Simulation summary

ordered Sr<sub>0.75</sub>Ca<sub>0.25</sub>ZrN<sub>2</sub> in No. 12 / r2SCAN-L (remark: doubtful: it includes the strain energy of another functional's geometry) / ΔE<sub>mix</sub> vs. Imma CaZrN<sub>2</sub> and Imma SrZrN<sub>2</sub> 35.90 meV/atom
ordered NbW<sub>0.5</sub>Mo<sub>0.5</sub>Se<sub>4</sub> in No. 156, Nb-site vanadium (site 1 of 2), 1 out of 8 / HISS / net spin magnetisation per cell 5.967 μ_B / maximum atom-resolved spin moment 1.956 μ_B
La<sub>3</sub>ScO<sub>6</sub> in No. 36, P<sub>O</sub> (site 1 of 4), 1 out of 24 / r2SCAN / ΔE<sub>sub</sub> 6.9 eV
Cd<sub>2</sub>HgS<sub>2</sub>Te in No. 119, (100) face, film thickness 10.8 Å / vdW-DF3-opt1 / CBM depth below vacuum 4.8 eV
Ti<sub>2</sub>CPb in No. 12 / HSE06 / Debye temperature from elastic constants 344.8 K
TiRh<sub>2</sub>Al<sub>3</sub>, (110)-oriented slab, approximately 8 Å thick, indexed in the unit cell of the ordered structure / r2SCAN / vacuum work function 4.5 eV
ordered PbSe<sub>0.5</sub>Te<sub>0.5</sub> in No. 12, Sb<sub>Pb</sub> (site 2 of 2), 1 out of 18 / r2SCAN (remark: doubtful: the cells may differ in a second way, such as a distortion that only some of them made, so their differences needn't come from the stated change) / a-axis lattice constant 7.759 Å / b lattice parameter 13.49 Å / unit-cell edge length c 7.909 Å / average bond length at the dopant site (6 nearest neighbors) 3.113 Å / per-atom volume change ΔV/V<sub>0</sub> 0.816 %
Ba<sub>3</sub>NF<sub>3</sub> in No. 11, Se<sub>N</sub>, 1 out of 4 / r2SCAN+D3(BJ) / calculated widest gap in the density of states around E<sub>F</sub> 0.910 eV / calculated HOMO-LUMO energy gap ΔE<sub>HL</sub> 0.154 eV
Cs<sub>2</sub>Tl<sub>3</sub>Cl<sub>5</sub> in No. 12, (010) face, film thickness 9.1 Å / PBEsol / CBM depth below vacuum 1.4 eV
Sn<sub>3</sub>PtS<sub>5</sub>Se<sub>3</sub> in No. 6, N<sub>S</sub> (site 1 of 5), 1 out of 10 / r2SCAN+D3(BJ) / calculated widest gap in the density of states around E<sub>F</sub> 0.498 eV / calculated HOMO-LUMO energy gap ΔE<sub>HL</sub> 0.498 eV
Si<sub>2</sub>SO<sub>3</sub> in No. 5 / RPA@r2SCAN / ΔE<sub>mix</sub> vs. I-42d SiS<sub>2</sub> and I-42d SiO<sub>2</sub> 61.64 meV/atom
Co<sub>2</sub>Pd<sub>3</sub>Ni in No. 8 / HSE06 (remark: doubtful: the cells may be in different spin or electronic states, so their differences needn't come from the stated change) / maximum atom-resolved spin moment 2.371 μ_B
FeRu<sub>5</sub>Sn<sub>6</sub> in No. 12 / PBEsol / average distance from Fe to its 10 nearest neighbors 2.726 Å / average distance from Ru to its 10 nearest neighbors 2.737 Å
BaCoSi<sub>2</sub>, (100)-oriented slab, about 10 Å thick, orientation given in the ordered crystal's axes, with lanthanum in place of the outermost barium / PBEsol / vacuum work function 3.7 eV
RuPt in No. 187 / HSE06 / D(E) averaged from about 0.2 eV below to about 0.2 eV above E<sub>F</sub> 0.915 states/eV per atom / average band velocity magnitude at E<sub>F</sub> 4.909 10⁵ m/s
NaLiZnO<sub>2</sub> in No. 156 / HSE06 / calculated widest gap in the density of states around E<sub>F</sub> 3.410 eV / calculated HOMO-LUMO energy gap ΔE<sub>HL</sub> 3.410 eV
V<sub>5</sub>RuSi<sub>2</sub> in No. 115, Ge<sub>Si</sub>, 1 out of 8 / r2SCAN / ΔE<sub>sub</sub> 0.6 eV
ordered Ba<sub>0.5</sub>Sr<sub>0.5</sub>GaAl in No. 99, H<sub>i</sub>[0], 24 atoms per supercell / LDA / D(E) averaged from about 0.4 eV below to about 0.4 eV above E<sub>F</sub> 0.364 states/eV per atom
CrB-type VB, (100) face, film thickness 6.0 Å / r2SCAN / vacuum work function 4.2 eV
CaSc2Pd2 in P4/mbm / PBEsol / compression modulus 78 GPa
ZnRhF6 in R-3, (10-10) surface, 5.8 Å film / PBEsol / magnetic moment per atom 0.1 Bohr magnetons per atom
V<sub>10</sub>Mn in No. 12, (100) face, film thickness 20.6 Å / r2SCAN+rVV10 / vacuum work function 4.0 eV
CaH<sub>2</sub>F<sub>4</sub> in No. 70, (010) face, film thickness 5.0 Å / PBEsol / E<sub>vac</sub> − E<sub>VBM</sub> 9.0 eV
Nb<sub>3</sub>V<sub>2</sub>C<sub>2</sub>N<sub>3</sub> in No. 156 / optB88-vdW / D(E) averaged from about 0.4 eV below to about 0.4 eV above E<sub>F</sub> 0.517 states/eV per atom